## rhombohedral NZnZr₂ in R3m
DFT-PBEsol results
ρ × λ (directional average): 14.59 10⁻¹⁶ Ω m²
ab-plane ρ × λ: 13.81 10⁻¹⁶ Ω m²
product of resistivity and electron mean free path along the c direction: 16.44 10⁻¹⁶ Ω m²
Voigt-Reuss-Hill Poisson ratio ν_VRH: 0.293
aggregate compressional wave velocity VP: 5.664 km s⁻¹
transverse elastic wave velocity in the polycrystal: 3.062 km s⁻¹

## rhombohedral AuBaGe₂ in R3̄m
DFT-PBEsol results
ρ × λ (directional average): 20.11 10⁻¹⁶ Ω m²
ab-plane ρ × λ: 18.47 10⁻¹⁶ Ω m²
product of resistivity and electron mean free path along the c direction: 24.45 10⁻¹⁶ Ω m²
Voigt-Reuss-Hill Poisson ratio ν_VRH: 0.323
aggregate compressional wave velocity VP: 3.387 km s⁻¹
transverse elastic wave velocity in the polycrystal: 1.732 km s⁻¹

## tetragonal HfSnTiW in P4mm
DFT-PBEsol results
ρ × λ (directional average): 16.75 10⁻¹⁶ Ω m²
ab-plane ρ × λ: 18.35 10⁻¹⁶ Ω m²
product of resistivity and electron mean free path along the c direction: 14.26 10⁻¹⁶ Ω m²
Voigt-Reuss-Hill Poisson ratio ν_VRH: 0.327
aggregate compressional wave velocity VP: 4.413 km s⁻¹
transverse elastic wave velocity in the polycrystal: 2.240 km s⁻¹

## tetragonal AgPd₂V in P4/mmm
DFT-PBEsol results
ρ × λ (directional average): 7.508 10⁻¹⁶ Ω m²
ab-plane ρ × λ: 6.621 10⁻¹⁶ Ω m²
product of resistivity and electron mean free path along the c direction: 10.26 10⁻¹⁶ Ω m²
Voigt-Reuss-Hill Poisson ratio ν_VRH: 0.343
aggregate compressional wave velocity VP: 4.973 km s⁻¹
transverse elastic wave velocity in the polycrystal: 2.432 km s⁻¹

## rhombohedral LaNiRhZn in R3m
DFT-PBEsol results
ρ × λ (directional average): 12.89 10⁻¹⁶ Ω m²
ab-plane ρ × λ: 10.93 10⁻¹⁶ Ω m²
product of resistivity and electron mean free path along the c direction: 20.10 10⁻¹⁶ Ω m²
Voigt-Reuss-Hill Poisson ratio ν_VRH: 0.309
aggregate compressional wave velocity VP: 3.747 km s⁻¹
transverse elastic wave velocity in the polycrystal: 1.968 km s⁻¹

## orthorhombic Ag₄TiY in Cmmm
DFT-PBEsol results
ρ × λ (directional average): 23.60 10⁻¹⁶ Ω m²
Voigt-Reuss-Hill Poisson ratio ν_VRH: 0.380
aggregate compressional wave velocity VP: 4.081 km s⁻¹
transverse elastic wave velocity in the polycrystal: 1.795 km s⁻¹
elastic Debye temperature θD: 228.3 K

## tetragonal Au₂HfIr in P4/mmm
DFT-PBEsol results
ρ × λ (directional average): 13.23 10⁻¹⁶ Ω m²
ab-plane ρ × λ: 10.41 10⁻¹⁶ Ω m²
product of resistivity and electron mean free path along the c direction: 28.88 10⁻¹⁶ Ω m²
Voigt-Reuss-Hill Poisson ratio ν_VRH: 0.364
aggregate compressional wave velocity VP: 3.985 km s⁻¹
transverse elastic wave velocity in the polycrystal: 1.842 km s⁻¹

## tetragonal AgTaZn₂ in P4mm
DFT-PBEsol results
ρ × λ (directional average): 13.02 10⁻¹⁶ Ω m²
ab-plane ρ × λ: 11.03 10⁻¹⁶ Ω m²
product of resistivity and electron mean free path along the c direction: 20.43 10⁻¹⁶ Ω m²
Voigt-Reuss-Hill Poisson ratio ν_VRH: 0.308
aggregate compressional wave velocity VP: 4.394 km s⁻¹
transverse elastic wave velocity in the polycrystal: 2.312 km s⁻¹

## MgPdGa in I4mm
DFT-PBEsol results
ρ × λ (directional average): 11.92 10⁻¹⁶ Ω m²
ab-plane ρ × λ: 10.65 10⁻¹⁶ Ω m²
product of resistivity and electron mean free path along the c direction: 15.66 10⁻¹⁶ Ω m²
Voigt-Reuss-Hill Poisson ratio ν_VRH: 0.307

## tetragonal AuCdZr₂ in P4mm
DFT-PBEsol results
ρ × λ (directional average): 19.70 10⁻¹⁶ Ω m²
ab-plane ρ × λ: 15.55 10⁻¹⁶ Ω m²
product of resistivity and electron mean free path along the c direction: 42.33 10⁻¹⁶ Ω m²
Voigt-Reuss-Hill Poisson ratio ν_VRH: 0.335
aggregate compressional wave velocity VP: 4.225 km s⁻¹
transverse elastic wave velocity in the polycrystal: 2.104 km s⁻¹

## tetragonal Cu₃Ni in I4/mmm, at the lattice parameters of Cu₃Al
DFT-r2SCAN results
ρ × λ (directional average): 8.526 10⁻¹⁶ Ω m²
ab-plane ρ × λ: 8.833 10⁻¹⁶ Ω m²
product of resistivity and electron mean free path along the c direction: 7.972 10⁻¹⁶ Ω m²

## rhombohedral AuBaIrNi in R3m
DFT-PBEsol results
ρ × λ (directional average): 19.82 10⁻¹⁶ Ω m²
ab-plane ρ × λ: 14.09 10⁻¹⁶ Ω m²
product of resistivity and electron mean free path along the c direction: 106.4 10⁻¹⁶ Ω m²
Voigt-Reuss-Hill Poisson ratio ν_VRH: 0.347

## tetragonal ScZn₂Zr in P4/mmm
DFT-PBEsol results
ρ × λ (directional average): 13.77 10⁻¹⁶ Ω m²
ab-plane ρ × λ: 12.32 10⁻¹⁶ Ω m²
product of resistivity and electron mean free path along the c direction: 18.00 10⁻¹⁶ Ω m²
Voigt-Reuss-Hill Poisson ratio ν_VRH: 0.312
aggregate compressional wave velocity VP: 5.007 km s⁻¹
transverse elastic wave velocity in the polycrystal: 2.617 km s⁻¹

## tetragonal La₂SbSe in P4/mmm
DFT-PBEsol results
ρ × λ (directional average): 21.78 10⁻¹⁶ Ω m²
ab-plane ρ × λ: 22.24 10⁻¹⁶ Ω m²
product of resistivity and electron mean free path along the c direction: 20.93 10⁻¹⁶ Ω m²
Voigt-Reuss-Hill Poisson ratio ν_VRH: 0.273
aggregate compressional wave velocity VP: 4.160 km s⁻¹
transverse elastic wave velocity in the polycrystal: 2.324 km s⁻¹

## tetragonal Cu₂MgTa in P4/mmm
DFT-PBEsol results
ρ × λ (directional average): 7.451 10⁻¹⁶ Ω m²
ab-plane ρ × λ: 6.398 10⁻¹⁶ Ω m²
product of resistivity and electron mean free path along the c direction: 11.11 10⁻¹⁶ Ω m²
Voigt-Reuss-Hill Poisson ratio ν_VRH: 0.317
aggregate compressional wave velocity VP: 4.453 km s⁻¹
transverse elastic wave velocity in the polycrystal: 2.304 km s⁻¹

## tetragonal RhTa in P4/mmm
DFT-PBEsol results
ρ × λ (directional average): 6.138 10⁻¹⁶ Ω m²
ab-plane ρ × λ: 6.196 10⁻¹⁶ Ω m²
product of resistivity and electron mean free path along the c direction: 6.025 10⁻¹⁶ Ω m²
Voigt-Reuss-Hill Poisson ratio ν_VRH: 0.340
aggregate compressional wave velocity VP: 5.021 km s⁻¹
transverse elastic wave velocity in the polycrystal: 2.472 km s⁻¹

## YNbP2 in R-3m
DFT-PBEsol results
ρ × λ (directional average): 19.35 10⁻¹⁶ Ω m²
ab-plane ρ × λ: 17.50 10⁻¹⁶ Ω m²
product of resistivity and electron mean free path along the c direction: 24.54 10⁻¹⁶ Ω m²
Voigt-Reuss-Hill Poisson ratio ν_VRH: 0.255
aggregate compressional wave velocity VP: 6.558 km s⁻¹
transverse elastic wave velocity in the polycrystal: 3.759 km s⁻¹

## tetragonal Al₂AuTi in P4/mmm
DFT-PBEsol results
ρ × λ (directional average): 12.36 10⁻¹⁶ Ω m²
ab-plane ρ × λ: 13.61 10⁻¹⁶ Ω m²
product of resistivity and electron mean free path along the c direction: 10.44 10⁻¹⁶ Ω m²
Voigt-Reuss-Hill Poisson ratio ν_VRH: 0.274
aggregate compressional wave velocity VP: 5.403 km s⁻¹
transverse elastic wave velocity in the polycrystal: 3.016 km s⁻¹

## tetragonal NbPtRhZn in I4̄m2
DFT-PBEsol results
ρ × λ (directional average): 19.93 10⁻¹⁶ Ω m²
ab-plane ρ × λ: 25.39 10⁻¹⁶ Ω m²
product of resistivity and electron mean free path along the c direction: 13.93 10⁻¹⁶ Ω m²
Voigt-Reuss-Hill Poisson ratio ν_VRH: 0.347

## tetragonal AuCuPt₂ in P4mm
DFT-PBEsol results
ρ × λ (directional average): 7.724 10⁻¹⁶ Ω m²
ab-plane ρ × λ: 6.590 10⁻¹⁶ Ω m²
product of resistivity and electron mean free path along the c direction: 11.78 10⁻¹⁶ Ω m²
Voigt-Reuss-Hill Poisson ratio ν_VRH: 0.368
aggregate compressional wave velocity VP: 4.100 km s⁻¹
transverse elastic wave velocity in the polycrystal: 1.871 km s⁻¹

## rhombohedral CaGaGePd in R3m
DFT-PBEsol results
ρ × λ (directional average): 13.64 10⁻¹⁶ Ω m²
ab-plane ρ × λ: 12.13 10⁻¹⁶ Ω m²
product of resistivity and electron mean free path along the c direction: 18.18 10⁻¹⁶ Ω m²
Voigt-Reuss-Hill Poisson ratio ν_VRH: 0.329
aggregate compressional wave velocity VP: 4.258 km s⁻¹
transverse elastic wave velocity in the polycrystal: 2.151 km s⁻¹

## Sc2GaP in R-3m
DFT-PBEsol results
ρ × λ (directional average): 15.94 10⁻¹⁶ Ω m²
ab-plane ρ × λ: 13.89 10⁻¹⁶ Ω m²
product of resistivity and electron mean free path along the c direction: 22.57 10⁻¹⁶ Ω m²
Voigt-Reuss-Hill Poisson ratio ν_VRH: 0.304
aggregate compressional wave velocity VP: 5.564 km s⁻¹
transverse elastic wave velocity in the polycrystal: 2.952 km s⁻¹

## tetragonal NbPtRh₂ in P4/mmm
DFT-PBEsol results
ρ × λ (directional average): 9.968 10⁻¹⁶ Ω m²
ab-plane ρ × λ: 9.498 10⁻¹⁶ Ω m²
product of resistivity and electron mean free path along the c direction: 11.06 10⁻¹⁶ Ω m²
Voigt-Reuss-Hill Poisson ratio ν_VRH: 0.272
aggregate compressional wave velocity VP: 5.900 km s⁻¹
transverse elastic wave velocity in the polycrystal: 3.301 km s⁻¹

## tetragonal AuCuZr in I4mm
DFT-PBEsol results
ρ × λ (directional average): 29.75 10⁻¹⁶ Ω m²
ab-plane ρ × λ: 24.00 10⁻¹⁶ Ω m²
product of resistivity and electron mean free path along the c direction: 57.10 10⁻¹⁶ Ω m²
Voigt-Reuss-Hill Poisson ratio ν_VRH: 0.387

## rhombohedral Au₃Sr in R3̄m
DFT-PBEsol results
ρ × λ (directional average): 15.96 10⁻¹⁶ Ω m²
ab-plane ρ × λ: 13.01 10⁻¹⁶ Ω m²
product of resistivity and electron mean free path along the c direction: 29.29 10⁻¹⁶ Ω m²
Voigt-Reuss-Hill Poisson ratio ν_VRH: 0.342
aggregate compressional wave velocity VP: 2.736 km s⁻¹
transverse elastic wave velocity in the polycrystal: 1.340 km s⁻¹

## Ti2NiGa in P4/mmm, on the lattice of Sc2NiGa
DFT-r2SCAN results
ρ × λ (directional average): 13.77 10⁻¹⁶ Ω m²
ab-plane ρ × λ: 11.79 10⁻¹⁶ Ω m²
product of resistivity and electron mean free path along the c direction: 20.69 10⁻¹⁶ Ω m²

## cubic GaMgRhZn in F4̄3m
DFT-PBEsol results
ρ × λ (directional average): 8.767 10⁻¹⁶ Ω m²

## NbZn2Al in P4/mmm
DFT-PBEsol results
ρ × λ (directional average): 17.08 10⁻¹⁶ Ω m²
ab-plane ρ × λ: 17.09 10⁻¹⁶ Ω m²
product of resistivity and electron mean free path along the c direction: 17.05 10⁻¹⁶ Ω m²
Voigt-Reuss-Hill Poisson ratio ν_VRH: 0.230
aggregate compressional wave velocity VP: 6.085 km s⁻¹
transverse elastic wave velocity in the polycrystal: 3.603 km s⁻¹

## tetragonal GaPt₂Sc in I4̄m2
DFT-PBEsol results
ρ × λ (directional average): 14.07 10⁻¹⁶ Ω m²
ab-plane ρ × λ: 12.64 10⁻¹⁶ Ω m²
product of resistivity and electron mean free path along the c direction: 18.18 10⁻¹⁶ Ω m²
Voigt-Reuss-Hill Poisson ratio ν_VRH: 0.390
aggregate compressional wave velocity VP: 4.159 km s⁻¹
transverse elastic wave velocity in the polycrystal: 1.768 km s⁻¹

## tetragonal Hf₂RhRu in P4/mmm
DFT-PBEsol results
ρ × λ (directional average): 9.946 10⁻¹⁶ Ω m²
ab-plane ρ × λ: 10.37 10⁻¹⁶ Ω m²
product of resistivity and electron mean free path along the c direction: 9.199 10⁻¹⁶ Ω m²
Voigt-Reuss-Hill Poisson ratio ν_VRH: 0.359
aggregate compressional wave velocity VP: 4.535 km s⁻¹
transverse elastic wave velocity in the polycrystal: 2.128 km s⁻¹

## rhombohedral Lu₂NS in R3m
DFT-PBEsol results
ρ × λ (directional average): 17.55 10⁻¹⁶ Ω m²
ab-plane ρ × λ: 13.33 10⁻¹⁶ Ω m²
product of resistivity and electron mean free path along the c direction: 47.84 10⁻¹⁶ Ω m²
Voigt-Reuss-Hill Poisson ratio ν_VRH: 0.214
aggregate compressional wave velocity VP: 5.066 km s⁻¹
transverse elastic wave velocity in the polycrystal: 3.054 km s⁻¹

## tetragonal AlHfSc₂ in P4/mmm
DFT-PBEsol results
ρ × λ (directional average): 13.24 10⁻¹⁶ Ω m²
ab-plane ρ × λ: 12.04 10⁻¹⁶ Ω m²
product of resistivity and electron mean free path along the c direction: 16.56 10⁻¹⁶ Ω m²
Voigt-Reuss-Hill Poisson ratio ν_VRH: 0.243
aggregate compressional wave velocity VP: 5.045 km s⁻¹
transverse elastic wave velocity in the polycrystal: 2.938 km s⁻¹